First-principles data

We ran r2SCAN on YRu2B2 (Fddd) and found that its crystallographic density Dx is 7.28 g/cm^3, its energy relative to the most stable decomposition products is -47 meV per atom, its cohesive energy per atom is 6.43 eV/atom and its electronic DOS g(EF) is 0.26 per eV per atom.